Computed values

C on Si's site with added H near the interface of nitrided SiO2 on the polar faces of 4H-SiC, nitrided SiO2/4H-SiC interface 1 (Si face, (0001)), 0.7 Å into the 4H-SiC
functional: r²SCAN
remark: one site in one model; the passivant doesn't stay bonded at the defect; the same calculation in HSE06 missed its lab check
position of the +1/0 charge transition level relative to the valence-band maximum of 4H-SiC: 1.14 eV
position of the 0/-1 charge transition level relative to the valence-band maximum of 4H-SiC: 2.08 eV